Formula & Space group & Method & Remark & Result \\
\hline
aluminum vanadium oxide (AlV3O6) & R3 & PBEsol & not the ground state & elastic constant C13 -0.45 GPa; elastic constant C33 200.0 GPa; elastic constant C44 101.6 GPa; largest spin moment on one atom 1.601 μB; Poisson's ratio (Hill average) 0.006; longitudinal speed of sound in a polycrystal 4.873 km/s \\
TiAg2Sb & P4/mmm & HSE06 & - & elastic constant C13 66.79 GPa; elastic constant C33 133.3 GPa; elastic constant C44 37.91 GPa; Poisson's ratio (Hill average) 0.325; longitudinal speed of sound in a polycrystal 4.266 km/s; transverse speed of sound in a polycrystal 2.173 km/s \\
yttrium tin nitride (YSnN2) & R-3m & HSE06 & - & elastic constant C13 99.19 GPa; elastic constant C33 278.1 GPa; elastic constant C44 53.91 GPa; Poisson's ratio (Hill average) 0.294; longitudinal speed of sound in a polycrystal 5.884 km/s; transverse speed of sound in a polycrystal 3.178 km/s \\
Ag2ZnCl4 & I-42m & r2SCAN & - & elastic constant C13 13.09 GPa; elastic constant C33 15.39 GPa; elastic constant C44 4.07 GPa; Poisson's ratio (Hill average) 0.431; longitudinal speed of sound in a polycrystal 2.012 km/s; transverse speed of sound in a polycrystal 0.699 km/s \\
lithium barium silver arsenide (LiBa2AgAs2) & P-6m2 & PBEsol & - & elastic constant C13 26.24 GPa; elastic constant C33 63.85 GPa; elastic constant C44 30.22 GPa; Poisson's ratio (Hill average) 0.224; longitudinal speed of sound in a polycrystal 3.956 km/s; transverse speed of sound in a polycrystal 2.360 km/s \\
magnesium zinc selenide (MgZnSe2) & P3m1 & PBEsol & - & elastic constant C13 37.09 GPa; elastic constant C33 96.60 GPa; elastic constant C44 15.46 GPa; Poisson's ratio (Hill average) 0.344; longitudinal speed of sound in a polycrystal 4.364 km/s; transverse speed of sound in a polycrystal 2.128 km/s \\
Ba-Cu-In compound BaCu2In & R-3m & PBEsol & - & elastic constant C13 19.70 GPa; elastic constant C33 65.46 GPa; elastic constant C44 11.04 GPa; Drude plasma energy (mean over directions) 4.915 eV; Drude plasma energy (in the basal plane) 5.720 eV; resistivity times mean free path, ρλ (mean over directions) 14.53 10⁻¹⁶ Ω m² \\
ScSeH & P-6m2 & PBEsol & - & elastic constant C13 44.88 GPa; elastic constant C33 217.6 GPa; elastic constant C44 86.79 GPa; Poisson's ratio (Hill average) 0.182; longitudinal speed of sound in a polycrystal 6.395 km/s; transverse speed of sound in a polycrystal 3.988 km/s \\
Ni-Co-Pt compound NiCo2Pt & P4/mmm & HISS & - & elastic constant C13 125.8 GPa; elastic constant C33 247.3 GPa; elastic constant C44 101.9 GPa; largest spin moment on one atom 2.289 μB; Poisson's ratio (Hill average) 0.317; longitudinal speed of sound in a polycrystal 4.521 km/s \\
gold indium sulfide (AuInS2) & P4_2/m & PBEsol & - & elastic constant C13 5.03 GPa; elastic constant C33 58.58 GPa; elastic constant C44 3.00 GPa; Poisson's ratio (Hill average) 0.261; longitudinal speed of sound in a polycrystal 1.721 km/s; transverse speed of sound in a polycrystal 0.979 km/s \\
Mg2AgInS4 & I-42m & PBEsol & - & elastic constant C13 52.97 GPa; elastic constant C33 68.93 GPa; elastic constant C44 24.39 GPa; Poisson's ratio (Hill average) 0.372; longitudinal speed of sound in a polycrystal 4.787 km/s; transverse speed of sound in a polycrystal 2.160 km/s \\
Sc2TiGa & P4/mmm & HSEsol & - & elastic constant C13 79.08 GPa; elastic constant C33 111.6 GPa; elastic constant C44 100.8 GPa; Poisson's ratio (Hill average) 0.248; longitudinal speed of sound in a polycrystal 5.993 km/s; transverse speed of sound in a polycrystal 3.471 km/s \\